Computed values

formula; space group; case; theory; remark; result
SrLaPd4As4; C2/m, no. 12; -; DFT (PBEsol); -; mean atomic volume 19.2 Å^3/atom
In2TeSe; -; sheet; PBE+D3(BJ); doubtful; VBM depth below vacuum 5.28 eV
WMoSe3Te; Pmn2_1, no. 31; nanosheet, 1-layer; PBE+D3(BJ); doubtful; CBM depth below vacuum 3.91 eV
B2 YIr(110) surface; -; t_film = 14.3 Å; DFT (PBEsol); doubtful; N(E) within ~0.2 eV of EF 0.573 states/eV per atom
InGaAlAs3(11-20) surface; P3m1, no. 156; t_film = 4.2 Å; DFT (PBE); -; CBM depth below vacuum 3.59 eV
MoGeSi(100) surface; I4mm, no. 107; t_film = 6.5 Å; DFT (PBE); -; N(E) within ~0.2 eV of EF 0.757 states/eV per atom
Li4Mg; C2/m; (100) surface, 20.5 Å film; DFT (LDA); -; computed bandgap 0.00 eV
B11 ZrAg(100) surface; -; t_film = 8.6 Å; MEAM (force field); -; γ_surf 1.99 J/m^2
WMo3S8; Pmm2, no. 25; neutral S vacancy (V_{S}) (site 1 of 4), 24-atom supercell, referenced to the pure elements; rev-vdW-DF2; -; formation enthalpy 3.36 eV
CrWMoO9; P2/m, no. 10; -; PET-MAD-S 1.6 (machine-learned potential); -; "G_Hill 108.5 GPa; modulus of elasticity (Hill average) 268.2 GPa; highest Γ-point phonon frequency of the simulation cell 884.5 1/cm"
anatase HfO2; I41/amd; (001) surface, 10.5 Å film; DFT (r2SCAN); -; VBM depth below vacuum 6.16 eV
WS2; -; Te on the S site (Te_{S}) in a sheet, 1/24 substitution; DFT (PBEsol); doubtful; VBM depth below vacuum 5.75 eV
AuCuAl2; P2_1/m, no. 11; -; PET-MAD-S 1.6 (machine-learned potential); -; mean atomic volume 15.6 Å^3/atom
Mo2S3Te; P2_1/m, no. 11; nanosheet, layer count 2; DFT (LDA); -; CBM depth below vacuum 4.92 eV
WMoO6; Pmn2_1, no. 31; nanosheet, layer count 2; DFT (LDA); -; computed Eg (direct) 2.116 eV
SnBi2Se3; Immm, no. 71; -; DFT (PBE); -; ΔHf -0.25 eV/atom
In2S2Se(100) surface; C2, no. 5; t_film = 14.8 Å; rVV10; doubtful: it includes the strain energy of another functional's geometry; γ_surf 0.48 J/m^2
Cu2ClBr; Pmc21; -; PET-OMAD-S (machine-learned potential); -; mean atomic volume 20.1 Å^3/atom
ZrTiSe4; P2/m; sheet, 2 layers; DFT (LDA); doubtful; N(E) within ~0.2 eV of EF 0.182 states/eV per atom
rock-salt ScN(001) surface; Fm-3m, no. 225; t_film = 18.0 Å; PET-MAD-S 1.6+D3(BJ) (machine-learned potential); -; γ_surf 1.83 J/m^2
MgTbPb; F-43m, no. 216; -; DFT (PBEsol); doubtful; "N(E) within ~0.4 eV of EF 2.150 states/eV per atom; spin polarization near the Fermi level -79.10 %"
Sn2SiGeO8; Immm, no. 71; -; MACE-MPA-0 (machine-learned potential); -; mean atomic volume 10.7 Å^3/atom
Mg3Cd; P6_3/mmc, no. 194; neutral Cd vacancy (V_{Cd}), 24-atom simulation cell; DFT (PBE); doubtful; N(E) within ~0.4 eV of EF 0.381 states/eV per atom
CoCu; C2/m; (100) surface, 16.2 Å film; vdW-DF-cx; -; net magnetization 0.76 μB per atom